Calculated properties

Calculations on GeSi2 [P3m1, #156] with PW91 yield a mean electron effective mass of 0.28 electron masses. With rev-vdW-DF2, we obtain for Zr2S3Te [Pmn21] (-3% biaxial strain in the (010) plane, other dimensions held) a calculated band gap of 0.00 eV. With GFN1-xTB (tight binding), we obtain for Al4SbP3 [P-43m] (+2% uniaxial strain along [001], other dimensions held) a lowest optical phonon at the zone centre (negative if imaginary) of 78.39 cm⁻¹. With PET-MAD-S 1.6 (machine-learned potential), we obtain for PbTiO4 [Cmmm] (-1.2% biaxial strain in the (001) plane) a volume of 12.0 Å³ per atom. Calculations on YNbO4 (yttrium niobium oxide) [P2/c, #13] (initial space group Pc) with LAK (remark: doubtful: it includes the strain energy of another functional's geometry) yield an energy relative to the P2/c structure of 0.01 meV/atom. With DFT (PBEsol), we obtain for a 2D sheet of ScGe2SbSe5 (under an in-plane biaxial strain of +1.5%) an energy relative to the unstrained cell of 3.324 meV/atom and a mean in-plane stress, positive in tension of 2.446 N/m. Calculations on In2GaAlAs4 [Pm] (+3% biaxial strain in the (100) plane, other dimensions held) with HSE06 hybrid DFT yield a calculated smallest direct gap of 0.387 eV. Calculations on a 2D sheet of ZnAl2S4 (zinc aluminum sulfide) with DFT (PBEsol) yield a lattice constant a of 3.639 Å, a mean distance to the nearest neighbour of 2.257 Å and a height between the outermost atoms of 8.915 Å.